Computed values

* (110)-oriented perovskite strontium tantalum oxynitride surface (I4/mcm), outermost layer Sr₂O₂, subsurface O, from the bulk band edges: HSE06 ionization energy 2.70 eV
* (100)-oriented t-zirconia surface, outermost layer ZrO₂, subsurface ZrO₂, from the bulk band edges: r2SCAN ionization energy 5.98 eV
* (010)-oriented orthorhombic bismuth vanadate surface, outermost layer 2 O, subsurface Bi, from the bulk band edges: r2SCAN ionization energy 7.64 eV
* (100)-oriented beta-aluminum titanate surface, outermost layer Al₂TiO₅, subsurface Al₂TiO₅, from the bulk band edges: HSE06 ionization energy 7.47 eV
* (110)-oriented brownmillerite In₂O₅Sr₂ surface, outermost layer a half-occupied layer of In, subsurface O, from the bulk band edges: r2SCAN ionization energy 3.89 eV
* SrMnF4 (I41/a), (112) surface, ending in F over 2 F, from the bulk band edges: HSE06 ionization energy 7.08 eV
* (110)-oriented rock-salt cesium fluoride surface (Fm3̄m), outermost layer a half-occupied layer of CsF, subsurface CsF, from the bulk band edges: HSE06 ionization energy 6.77 eV
* (100)-oriented orthorhombic BaCoO₅Y₂ surface (Pnma), outermost layer 2 O, subsurface Y, from the bulk band edges: HSE06 ionization energy 4.69 eV
* LiGe2N3 (Cmc21), (110) surface, ending in LiGeN over N, from the bulk band edges: r2SCAN ionization energy 6.00 eV
* (112̄4)-oriented hexagonal AsBeNa surface (P6₃/mmc), outermost layer AsBeNa, subsurface AsBeNa, from the bulk band edges: HSE06 ionization energy 4.74 eV
* (100)-oriented tetragonal In₂Se₅ surface (I4/m), outermost layer 2 Se, subsurface In₂Se, from the bulk band edges: r2SCAN+rVV10 ionization energy 6.35 eV
* (001)-oriented orthorhombic perovskite GaO₃Y surface, outermost layer O, subsurface 2 O and Y, from the bulk band edges: HSE06 ionization energy 6.91 eV
* (110)-oriented tetragonal MgNi₂O₄ surface (I4₁/a), outermost layer Mg, subsurface O, from the bulk band edges: r2SCAN ionization energy 4.30 eV
* (110)-oriented orthorhombic Cu₂MnSe₄Si surface (Pmn2₁), outermost layer MnSe, subsurface CuSe, from the bulk band edges: r2SCAN ionization energy 5.14 eV
* (011̄5)-oriented rhombohedral Ba₂CaO₈V₂ surface (R3̄m), outermost layer O, subsurface 2 O, O and Ba₂CaV₂, from the bulk band edges: HSE06 ionization energy 7.41 eV
* (111)-oriented tetragonal ordered Mg₀.₇₅Zn₀.₂₅O surface (P4/mmm), outermost layer ZnO, subsurface MgO, from the bulk band edges: HSE06 ionization energy 5.71 eV
* (001)-oriented tetragonal AgCu₂S₄Ta surface (P4̄2m), outermost layer a half-occupied layer of Ag, subsurface 2 S, from the bulk band edges: r2SCAN ionization energy 4.34 eV
* (100)-oriented cubic BiRb₃Se₃ surface (P2₁3), outermost layer Se, subsurface Rb, from the bulk band edges: r2SCAN+rVV10 ionization energy 4.34 eV
* (0001)-oriented rhombohedral Ba₃Gd₄O₉ surface (R32), outermost layer Gd, subsurface 3 O, from the bulk band edges: r2SCAN ionization energy 2.16 eV
* (0001)-oriented rhombohedral CrF₆Zn surface (R3̄), outermost layer a half-occupied layer of Zn, subsurface 3 F, from the bulk band edges: r2SCAN+U ionization energy 9.44 eV
* (001)-oriented triclinic AlPSSe₃ surface (P1), outermost layer a half-occupied layer of P, subsurface SeS, from the bulk band edges: r2SCAN+rVV10 ionization energy 6.29 eV
* monoclinic cesium neodymium tetraphosphate (CsNdP₄O₁₂) (P2₁), (100)-oriented surface, outermost layer O, subsurface O and P, from the bulk band edges: HSE06 (remark: 4f levels left out) ionization energy 9.34 eV
* (310)-oriented orthorhombic AuK₂Sb surface (Cmcm), outermost layer a half-occupied layer of K, subsurface Sb, a half-occupied layer of K and 2 Au, from the bulk band edges: r2SCAN+rVV10 ionization energy 2.21 eV
* (001)-oriented triclinic GeLi₂O₄Rb₂ surface (P1̄), outermost layer Rb, subsurface O, from the bulk band edges: r2SCAN ionization energy 3.64 eV
* Cu2SiSe3 (Cmc21), (110) surface, ending in CuSiSe2 over Cu2Se2, from the bulk band edges: r2SCAN ionization energy 5.05 eV
* (001)-oriented monoclinic Ba₂Mg₂P₃ surface (C2/m), outermost layer P, subsurface Mg and Ba, from the bulk band edges: HSE06 ionization energy 4.73 eV
* (001)-oriented monoclinic Cu₂La₂O₅ surface (C2/c), outermost layer Cu, subsurface CuO₂, from the bulk band edges: HSE06 ionization energy 5.44 eV
* (001)-oriented triclinic Hf₃O₁₂SnSr₄ surface (P1̄), outermost layer Sr₂O₂, subsurface 2 O and 2 Hf, from the bulk band edges: HSE06 ionization energy 5.08 eV
* LiHSeO3 (P212121), (010) surface, ending in O over O and LiH, from the bulk band edges: HSE06 ionization energy 7.19 eV
* (101̄0)-oriented hexagonal O₁₁SrTa₄ surface (P6₃22), outermost layer 2 O, subsurface 2 O and 2 Ta, from the bulk band edges: HSE06 ionization energy 7.83 eV
* (010)-oriented triclinic B₂CeClO₄ surface (P1̄), outermost layer Cl, subsurface Ce, O and O, from the bulk band edges: HSE06 ionization energy 7.03 eV
* tetragonal calcium chromate (CaCrO₄) (I4₁/amd), (101)-oriented surface, outermost layer O, subsurface Cr, O and 2 O, from the bulk band edges: r2SCAN ionization energy 9.17 eV